Within DFT-r2SCAN, Al12Mg in R-3, rhombohedral is found to have a density of 2.72 g/cm³, an energy above competing phases of 14 meV/atom, a cohesive energy of 3.44 eV/atom and a states at Fermi level of 0.35 per eV per atom.
Within r2SCAN+D3, OsCl3 in P63/mcm, hexagonal is found to have a density of 5.42 g/cm³, an energy above competing phases of 62 meV/atom and a states at Fermi level of 0.62 per eV per atom. Measurements on OsCl3 (phase not stated) find a density of 5.3 g/cm³.
Ba9Sc2Si6O24 in R-3 was studied in DFT-r2SCAN, where its density equals 5.03 g/cm³, its energy above competing phases equals -4 meV/atom and its cohesive energy equals 6.32 eV/atom.
Ca3CsO in P4mm, tetragonal was studied in DFT-r2SCAN, where its density equals 2.01 g/cm³, its energy above competing phases equals 89 meV/atom, its cohesive energy equals 3.15 eV/atom and its states at Fermi level equals 0.68 per eV per atom.
Within DFT-r2SCAN, ZnHf2GeSi2Se in P4/nmm, tetragonal is found to have a density of 8.74 g/cm³, an energy above competing phases of 63 meV/atom, a cohesive energy of 4.95 eV/atom and a states at Fermi level of 0.16 per eV per atom.
Within DFT-r2SCAN, ZnLi2F4 in P4122, tetragonal is found to have a density of 3.60 g/cm³ and a cohesive energy of 4.08 eV/atom.
ordered Cd0.5Zn0.5I2 in P-3m1, trigonal was studied in r2SCAN+rVV10, where its density equals 5.24 g/cm³, its energy above competing phases equals 91 meV/atom and its cohesive energy equals 2.07 eV/atom.
Within DFT-r2SCAN, IrSc3O6 in R-3, rhombohedral is found to have a density of 5.99 g/cm³, an energy above competing phases of 74 meV/atom and a cohesive energy of 6.66 eV/atom.
Al2PbSr3Sb2O12 in Pn-3m, cubic was studied in DFT-r2SCAN, where its density equals 6.75 g/cm³, its energy above competing phases equals 27 meV/atom and its cohesive energy equals 5.28 eV/atom.
Within r2SCAN+rVV10, Pd4SbTe6I in P3m1, trigonal is found to have a density of 7.87 g/cm³, an energy above competing phases of 38 meV/atom, a cohesive energy of 3.42 eV/atom and a states at Fermi level of 0.37 per eV per atom.
Within DFT-r2SCAN, Pd5TcTi2 in Pmmm, orthorhombic is found to have a density of 10.22 g/cm³, an energy above competing phases of 107 meV/atom, a cohesive energy of 5.01 eV/atom and a states at Fermi level of 0.74 per eV per atom.
Within DFT-r2SCAN, Zr2Fe3Ni in R-3m is found to have a density of 7.80 g/cm³, an energy above competing phases of 50 meV/atom, a cohesive energy of 5.22 eV/atom and a states at Fermi level of 0.65 per eV per atom.
Hf4TeO10 in P-1, triclinic was studied in DFT-r2SCAN, where its density equals 8.98 g/cm³, its energy above competing phases equals 57 meV/atom and its cohesive energy equals 6.95 eV/atom.
BiPt2Sm5 in I4/mcm, tetragonal was studied in DFT-r2SCAN, where its density equals 10.17 g/cm³, its energy above competing phases equals 13 meV/atom and its states at Fermi level equals 0.79 per eV per atom.
MoBi2O6 in C2, monoclinic was studied in r2SCAN+D4, where its density equals 7.57 g/cm³ and its energy above competing phases equals 52 meV/atom. As measured, MoBi2O6 (γ, koechlinite, Pca21) has a density of 8.26 g/cm³ (pycnometry).
Lu2Mg2Si2Te in R-3m was studied in r2SCAN+rVV10, where its density equals 5.86 g/cm³, its energy above competing phases equals 78 meV/atom and its cohesive energy equals 4.31 eV/atom.
Ba4Ge3O10 in C2, monoclinic was studied in DFT-r2SCAN, where its density equals 5.38 g/cm³, its energy above competing phases equals 41 meV/atom and its cohesive energy equals 5.38 eV/atom.
Within DFT-r2SCAN, Zr2TiPb2C2 in P-3m1 is found to have a density of 8.82 g/cm³, a cohesive energy of 5.91 eV/atom and a states at Fermi level of 0.361 per eV per atom.
GaLiTe2 in P-4m2, tetragonal was studied in r2SCAN+rVV10, where its density equals 4.73 g/cm³, its energy above competing phases equals 24 meV/atom and its cohesive energy equals 3.11 eV/atom.
YSr2S3 in P-3m1, trigonal was studied in r2SCAN+rVV10, where its density equals 4.05 g/cm³, its energy above competing phases equals 28 meV/atom, its cohesive energy equals 5.31 eV/atom and its states at Fermi level equals 0.23 per eV per atom.
Within DFT-r2SCAN, Pt3Ta in Pm-3m, cubic is found to have a density of 20.34 g/cm³, an energy above competing phases of 200 meV/atom, a cohesive energy of 6.78 eV/atom and a states at Fermi level of 1.31 per eV per atom.
Within r2SCAN+rVV10, zinc-blende InAs in F-43m, cubic is found to have a density of 5.60 g/cm³, an energy above competing phases of -274 meV/atom and a cohesive energy of 3.21 eV/atom. In experiments on it, the density is 5.66 g/cm³ (sphalerite) and the cohesive energy is 3.15 eV per atom (zincblende).
Within r2SCAN+rVV10, 1T-SnSe2 in P-3m1 is found to have a density of 5.82 g/cm³, an energy above competing phases of -67 meV/atom and a cohesive energy of 3.40 eV/atom. When it is measured, the density is 6.01 g/cm³ (trigonal) and the cohesive energy is 3.03 eV per atom (heats of formation).
Ca15PoS14 in P63/mmc, hexagonal was studied in DFT-r2SCAN, where its density equals 2.93 g/cm³, its energy above competing phases equals 19 meV/atom and its cohesive energy equals 4.88 eV/atom.
Within DFT-r2SCAN, In2Mg6N in P4/mmm, tetragonal is found to have a density of 3.79 g/cm³, an energy above competing phases of 37 meV/atom, a cohesive energy of 2.52 eV/atom and a states at Fermi level of 0.29 per eV per atom.
GaPdBa2 in P21/m, monoclinic was studied in DFT-r2SCAN, where its density equals 5.62 g/cm³, its energy above competing phases equals 27 meV/atom, its cohesive energy equals 3.28 eV/atom and its states at Fermi level equals 0.84 per eV per atom.
Ru5Ti3B2 in P4/mbm, tetragonal was studied in DFT-r2SCAN, where its density equals 8.80 g/cm³, its energy above competing phases equals 22 meV/atom, its cohesive energy equals 6.46 eV/atom and its states at Fermi level equals 0.62 per eV per atom.
Within r2SCAN+rVV10, Cs7SiAs7SeS14 in P1, triclinic is found to have a density of 3.51 g/cm³, an energy above competing phases of 50 meV/atom and a cohesive energy of 3.37 eV/atom.
Within DFT-r2SCAN, Ca2As2O7 in C2, monoclinic is found to have a density of 3.59 g/cm³, an energy above competing phases of 8 meV/atom and a cohesive energy of 4.98 eV/atom.
Within DFT-r2SCAN, GaScO3 in P63cm, hexagonal is found to have a density of 4.96 g/cm³, an energy above competing phases of 0 meV/atom and a cohesive energy of 6.02 eV/atom.
Within DFT-r2SCAN, Na23AgC12N24 in Cm, monoclinic is found to have a density of 2.42 g/cm³, an energy above competing phases of 21 meV/atom and a cohesive energy of 4.43 eV/atom.
Within DFT-r2SCAN, Ca9Sb2B3O9As in P63/mmc, hexagonal is found to have a density of 3.33 g/cm³, an energy above competing phases of 0 meV/atom and a cohesive energy of 5.56 eV/atom.